According to RPBE on rescaled rev-vdW-DF2 geometries, a single copper atom substituted into the palladium lattice 3.9 Å beneath the (100) face (remark: the same calculation in rev-vdW-DF2 missed its lab check on pure metals) has a substitutional energy of Cu at the Pd site (μ_Cu and μ_Pd from the pure solids) of -0.28 eV.

At the RPBE-D3//r²SCAN+rVV10 level, SiMe3(OMe) adsorbed on amorphous Al2O3 with 7.2 OH per nm² (molecular adsorption, coverage 0.90 nm⁻²) (remark: not checked against measurements; one small patch, and a learned potential made the glass; the surface is metastable, as it has a lower form) shows an adsorption energy, negative when adsorption is favourable of -1.06 eV.

At the CCSD(T)//ωB97X-D3(BJ) level, the polar dissociation of an isolated SiFBr2 molecule to SiBr2⁺ and F⁻ by electron impact (remark: not checked against measurements) shows a thermochemical onset at 0 K of 10.55 eV.

According to r²SCAN+rVV10, the reaction HfCp2Me2 → Hf(C5H5)2Me* + Me* (HfCp2Me2 = bis(cyclopentadienyl)dimethylhafnium) on amorphous TiO2 surface bearing 4.1 OH groups per nm² (1.46 nm² supercell) (remark: one patch of a glass that a learned potential made) has a Bader atomic charge of the Ti atom taking part in the reaction, at the transition state of 2.29 e, a Bader atomic charge of the O atom taking part in the reaction, at the transition state of -1.25 e, a Bader atomic charge of the Hf atom taking part in the reaction, at the transition state of 2.21 e and a Bader atomic charge of the C atom taking part in the reaction, at the transition state of -0.53 e.

According to PBEsol on r²SCAN geometries, Au on W's site in amorphous W2N (mean over sites) (remark: not checked against measurements; a learned potential made the glass; some hops end in hardly any well; only 2 sites gave a value; sites were chosen for an easy hop of the host's atom) has a hopping barrier to a neighbouring vacant W site of 0.37 eV and a ΔEa vs W self-diffusion, vacancy hop (barrier difference − binding) of -1.11 eV.

According to B3LYP-D4/C-PCM, the aqueous cleavage of the Si-O bond of Si(OSiH3)2(OH)-OSiH3 (a cluster model of SiO2) by acid hydrolysis with H3O⁺ (3 further explicit waters, etchant at 1 mol/L, associative path) (remark: this method missed its lab check; probably too high, as the hydronium must stay beside the bond) has a Gibbs free energy rise ΔG (25 °C, between the two barrier-defining points of ωB97M-V) of 96.2 kJ mol⁻¹.

At the PBE0-D3(BJ)//ωB97X-D3(BJ) level, the gas-phase dissociation SnMeF2 → SnF2 + CH3 (remark: not checked against measurements) shows a bond cleavage energy at 0 K of 0.81 eV.

At the r²SCAN+rVV10 level, SiCl4/Cu(111), clean surface (molecular adsorption, coverage 1.14 nm⁻²) (remark: at best metastable, as a reacted form is lower in r2SCAN+rVV10) shows a deformation energy of the surface of 0.00 eV, an energy cost of distorting the adsorbate from its free geometry to its adsorbed geometry of 0.00 eV, an interaction energy of the deformed adsorbate and surface of -0.51 eV, an E_ads,nl (nonlocal dispersion part of the adsorption energy) of -0.39 eV, a change in zero-point vibrational energy on adsorption of 0.01 eV and a highest harmonic vibrational frequency of the adsorbate of 616 cm⁻¹.

At the HSE06 level, the Mg-Ir compound Mg3Ir (P63cm) (after r2SCAN structural relaxation) shows a ⟨vF⟩ of 8.11 ×10⁵ m/s.

According to HSE06 on r²SCAN geometries, substitutional Ge solute on the N site at the (0001) growth fault (I1) in gallium nitride GaN (P63mc) (q = -1) (remark: not checked against measurements) has a dopant segregation energy at the site closest to the fault plane, taken from the side of the polar fault with the lower dopant energy, negative values meaning segregation is favored of -0.070 eV.

At the r²SCAN+rVV10 with HSE06 band edges level, As incorporated on the Bi sublattice in tellurobismuthite (Bi2Te3) (Δμi = 0 for all elements, relative to the elemental phases) (remark: not checked against measurements) shows a formation energy (EF = Eg/2) of 0.85 eV and a q minimizing the formation energy E_f(q) at EF = Eg/2 above the VBM of 0.00 e.

At the LDA level, tetragonal (P42/nmc) ZrO2 with Pb on 6.25% of the cation sites and compensating vacancies on 3.12% of the O sites (stress-free, one quasi-random Zr30Pb2O62 cell) (remark: the same calculation in r2SCAN+rVV10 missed its lab check) shows an energy above the polar orthorhombic phase (Pca2_1) of -4.3 meV per formula unit.